* adsorbed palladium cluster of 3 atoms on clean NiAl(110), lowest form found, unreacted with the surface: r2SCAN+rVV10 (remark: this method missed its lab check; this method wrongly makes the bulk metal magnetic) formation energy per atom relative to the bulk metal 0.13 eV
* pristine surface of amorphous Al2O3, Cl atom (bonded to Al of the surface) of reacted SiH2Cl2 (split into ClH2Si (on O) and Cl (on Al)), coverage 0.90 per nm²: r2SCAN on r2SCAN+rVV10 geometries (remark: one small patch, and a learned potential made the glass; other products may be lower) ground-state Bader charge of Cl -0.82 e, net Bader charge of the core-ionized chlorine atom, core-hole charge included 0.03 e, number of electrons gained by the adsorbate on core-hole formation from Bader analysis, which overestimates the charge transfer 0.13
* hydroxylated α-cristobalite SiO2(101) (single silanols, 4.9 OH/nm²), C atom (in C6H18N3Zr; bonded to 2 H, N and C; one of 2 alike) of the adsorbed product of the step O-Zr(NEtMe)3* + NH3 → O-Zr(NH2)(NEtMe)2* + HNEtMe (earlier: Zr(NEtMe)4 binds at O-H and loses NEtMe as HNEtMe), coverage 0.61 per nm²: r2SCAN+rVV10 (remark: the product may have lower forms) internuclear distance of the carbon-hydrogen bond 1.10 Å, internuclear distance of the carbon-nitrogen bond 1.46 Å, bonded C–C distance 1.53 Å, z coordinate relative to the highest non-hydrogen atom of the slab without adsorbate 2.2 Å
* amorphous InGaZnO_x (In/Ga/Zn molar ratio 2/1/1), O atom (bonded to 1 In and 2 Ga; 3.66 Å from the defect) at an O vacancy with one H 3.7 Å away (charge -1; as H on metal; the missing O was bonded to 1 In, 1 Ga and 1 Zn; the metals nearest to the vacant site are In at 2.2 Å, In at 2.6 Å, Ga at 3.3 Å, Zn at 3.6 Å and Ga at 3.8 Å): r2SCAN (remark: not checked against measurements; a learned potential made the glass; it may ionize in a larger cell; metals trap two of the electrons, and in HSE06 such forms are almost never as stable as charge +1; includes a lasting rearrangement of the glass; without the cell's charged background, about 0.2 eV higher per unit of positive charge; with the core hole its sign may differ) O 1s binding energy shift in the initial-state approximation, relative to the O mean in the pristine film -0.17 eV, initial-state oxygen 1s core-electron binding energy minus that of the same atom without the defect -0.03 eV
* gaseous TiCpF2, name: (cyclopentadienyl)difluorotitanium: G0W0@ωB97X-D3(BJ)//ωB97X-D3(BJ) (remark: not checked against measurements) electron binding energy of occupied level 7, numbered downward from the highest with degenerate levels taken together 14.0 eV, electron binding energy of occupied level 8, numbered downward from the highest with degenerate levels taken together 14.2 eV, electron binding energy of occupied level 9, numbered downward from the highest with degenerate levels taken together 14.2 eV, electron binding energy of occupied level 10, numbered downward from the highest with degenerate levels taken together 14.5 eV, electron binding energy of occupied level 11, numbered downward from the highest with degenerate levels taken together 14.8 eV, electron binding energy of occupied level 12, numbered downward from the highest with degenerate levels taken together 14.9 eV
* Rh(CH2CHCH2)(CO)2(ads) → Rh(CH2CHCH)(CO)2(ads) + H(ads) on Si-terminated RhSi(011), MnP structure with axes b < a < c, at an I precoverage of 7.6 nm⁻², 1.58 nm² cell: harmonic transition-state theory on r2SCAN+rVV10//rev-vdW-DF2 (remark: the same calculation in rev-vdW-DF2 missed its lab check on clean surfaces' barriers; an adsorbed state may be short-lived; the layer rearranges into a higher form than its reference, and a lower one may exist; only an estimate, as no saddle converged; may be too fast, as any rise to the separated fragments isn't counted) log10 of the forward rate coefficient in s⁻¹ at 200 °C -21.6, log10 of the forward rate coefficient in s⁻¹ at 300 °C -16.2, log10 of the forward rate coefficient in s⁻¹ at 400 °C -12.4
* β-silicon nitride, nearest-neighbor B_Si–Si_N pair, on the N site with 3 Si neighbours at a mean 1.73 Å, net spin 1 μB at charge +1 and 0 μB at charge 0: HISS (remark: the same atoms are lower as another defect; from an extrapolated curve; such barriers missed their lab check, and real ones can be far lower) classical h⁺ capture barrier (CCD curve crossing, q_initial = 0) 0.37 eV
* [Fe(C6H5O7)(OH)(H2O)2]²⁻ dissolved in water, octahedral, quintet, ligand bound by 1 alcohol OH and 2 carboxyl O, protonated at coordinated alcohol O; ligand, in any protonation state: citrate: ωB97M-V/SMD//B3LYP-D4 with no outer waters lowest Fe–O(carboxyl) Wiberg bond index 0.16, largest iron–carboxyl oxygen Wiberg bond order 0.17, WBO(Fe–OH, ligand alcohol) 0.14, iron–hydroxo Wiberg bond order (WBO) 0.35, WBI_min(Fe–OH2) 0.10, maximum iron–water bond order (Wiberg) 0.13
* clean Ru(0001), Zn atom (bonded to 2 C, and to 2 Ru of the surface) of intact adsorbed ZnMe2, coverage 0.99 per nm²: PBEsol ΔSCF on r2SCAN+rVV10 geometries (remark: its lab check passed, but had no case like this; its calibration, in a metal, may not carry over; at best metastable, as a reacted form is lower) Zn 2p3/2 BE (vs. EF, one-point calibration to experiment) 1021.39 eV
* non-crystalline Ga-Zn oxide of metal composition Ga:Zn = 1:2, Zn atom (bonded to 5 O; 3.78 Å from the defect) at interstitial H (charge -1; as a hydroxyl; nearest metals Ga at 2.3 Å, Zn at 2.4 Å, Ga at 2.6 Å, Ga at 2.7 Å and Zn at 2.8 Å): LAK on r2SCAN geometries (remark: such values missed their lab check; a learned potential made the glass; it may ionize in a larger cell; metals trap two of the electrons, and in HSE06 such forms are almost never as stable as charge +1) electric quadrupole interaction constant C_Q(⁶⁷Zn) 13.7 MHz
* elementary step CH2CHCH* + O* → CHCHCH* + OH* on Ir(100): rev-vdW-DF2 (remark: not checked against measurements) surface reaction energy ΔE, each adsorbate in its own cell -0.59 eV
* La substituting for Hf at the 180° domain wall on (010) in ferroelectric orthorhombic (Pca2_1) HfO2, with the tetragonal pattern kept and the polar layers in register, at -2% biaxial strain across the polar axis, charge -1, defect at (0, 0, 0) of the non-polar parent's cell, one defect per 52 Å² of wall: r2SCAN+rVV10 shortest La bond length at the most stable site at the domain wall 2.29 Å, QTAIM (Bader) net charge of La at its lowest-energy position at the domain wall 2.14 e, shortest La bond length in the preferred domain 2.20 Å, q_Bader(La) in the preferred domain 2.13 e
* protolysis reaction InF3(g) + CH3CH(CH3)OH(g) → In(CH3CH(CH3)O)F2(g) + HF(g): collision-limit rate theory on PW6B95-D3(BJ)//ωB97X-D3(BJ) (remark: the same calculation in ωB97M-V missed its lab check on rates; no saddle was found, and the real rate may be far lower; the pair may be trapped as a complex) upper-bound log₁₀[k∞(100 °C)/(cm³ molec⁻¹ s⁻¹)] -12.2, upper-bound log₁₀[k∞(200 °C)/(cm³ molec⁻¹ s⁻¹)] -11.9, upper-bound log₁₀[k∞(300 °C)/(cm³ molec⁻¹ s⁻¹)] -11.8, upper-bound log₁₀[k∞(400 °C)/(cm³ molec⁻¹ s⁻¹)] -11.7
* Ga2O3 with an amorphous structure, O atom (neighbours Ga at 1.91 Å (which has 5 O), Ga at 1.96 Å (5 O), Ga at 1.99 Å (5 O); 2.78 Å from the defect) at interstitial H (charge -1; as H on metal; nearest metals Ga at 1.5 Å, Ga at 2.5 Å, Ga at 2.8 Å, Ga at 3.0 Å and Ga at 3.2 Å): LAK on r2SCAN geometries (remark: such values missed their lab check; a learned potential made the glass; usually not the lowest form at this charge; includes a lasting rearrangement of the glass) oxygen-17 quadrupolar coupling C_Q 3.46 MHz, EFG asymmetry parameter η 0.72
* Al(CH3)3(ads) on Mo(110) precovered with cyclopentadienyl (Cp) groups at 2.3 per nm², 1.75 nm² cell: rev-vdW-DF2 (remark: an adsorbed state may be short-lived; it may split as it lands) q_ads (Bader) -0.31 e, adsorption-induced work function shift Δφ 0.25 eV, highest harmonic vibrational frequency of the adsorbate 3008 cm⁻¹
* polar orthorhombic (Pca21) ZrO2 with N on 1.56% of the anion sites and Cl on 1.56% of the anion sites, stress-free, Zr32O62NCl cell: HSE06 (remark: not checked against measurements) calculated energy band gap (counting any defect levels) 5.19 eV
* Mo2C (dimolybdenum carbide) (Pbcn, orthorhombic), vacancy-mediated Si diffusion, on Mo's site, paired with a vacancy of Mo, axes a < c < b, rich limits set by the pure elements or spontaneous vacancies, ignoring other compounds: RPBE on r2SCAN geometries (remark: the same calculation in r2SCAN missed its lab check; diffusion in real samples may be far faster) activation energy of diffusion with equilibrium vacancies, Mo-rich 4.57 eV, activation energy of diffusion with equilibrium vacancies, C-rich 4.29 eV
* SnF4(001), reaction Sn(CF3COO)4* → Sn vacancy + Sn(CF3COO)4(g) at a top Sn atom (originally bonded to 6 F), 1.65 nm² cell: r2SCAN+rVV10 (remark: not checked against measurements; a state may be metastable) energy to desorb the etch product 3.37 eV
* gas-phase oxidative addition TaHCp2 + N2H4 → TaH(NH2)2Cp2: PW6B95-D3(BJ)//ωB97X-D3(BJ) (remark: the same calculation in ωB97M-V missed its lab check on activation energies; strong spin-orbit coupling is left out) enthalpy of the activated complex at 298 K relative to the separated-reactant asymptote (triplet route, elementary step 1 of 2) 91.0 kJ/mol
* reaction RuCl4(g) + Si2Cl6(g) → Ru(SiCl3)Cl3(g) + SiCl4(g): ωB97X-D3(BJ) length of the newly formed Ru–Si bond in the first product 2.26 Å, Mayer's bond order for the new ruthenium-silicon bond in the first-listed product 1.07, partial atomic charge (Hirshfeld) on Ru in product 1 0.36 e, length of the newly formed Si–Cl bond in the second product 2.02 Å, BO_Mayer(Si–Cl) of the new bond in product 2 1.25, Hirshfeld charge of the silicon atom in the second product 0.34 e
* clean Al(111), ordered monolayer of the phosphonic acid C6H6F9O3P (R-PO(OH)2 → RPO3H* + ½ H2, R = 1H,1H,2H,2H-perfluorohexyl), 2.42 molecules per nm², 1 per cell: rev-vdW-DF2 (remark: this kind of calculation missed its lab check) monolayer height, measured from the uncoated surface's highest atom to the molecules' highest atom with H omitted 8.8 Å
* amorphous In-Zn oxide (In:Zn = 1:3), O atom (of a hydroxyl; neighbours Zn at 1.94 Å (which has 4 O), In at 2.06 Å (6 O); H at 0.999 Å; 1.0 Å from the defect) at interstitial H (charge +1; as a hydroxyl; nearest metals Zn at 2.3 Å, Zn at 2.5 Å, In at 2.6 Å, In at 2.9 Å and Zn at 2.9 Å): r2SCAN (remark: such values missed their lab check; a learned potential made the glass; includes a lasting rearrangement of the glass) oxygen-17 quadrupolar coupling C_Q -5.11 MHz, EFG asymmetry parameter η 0.85
* the reaction Hdmap* → dmap* + H* on Al-terminated Ni2Al3(10-11), Hdmap: 1-dimethylamino-2-propanol, dmap: 1-dimethylamino-2-propoxide: harmonic transition-state theory on r2SCAN+rVV10//rev-vdW-DF2 (remark: the same calculation in rev-vdW-DF2 missed its lab check on barriers) log10 of the forward rate coefficient in s⁻¹ at 200 °C 11.4, log10 of the forward rate coefficient in s⁻¹ at 300 °C 11.7, log10 of the forward rate coefficient in s⁻¹ at 400 °C 11.9, base-10 logarithm of the per-site reverse rate constant in s⁻¹ at 300 °C and unit coverages -4.6, log10 of the reactive sticking coefficient at 300 °C 0.0
* 2H-molybdenum ditelluride, Ag_i center, with the pure elements as reservoirs: r2SCAN+rVV10 with HSE06 band edges (remark: a lower state may be missing; not checked against measurements) formation energy for EF in the middle of the band gap 1.35 eV, stable charge state q at midgap EF 1 e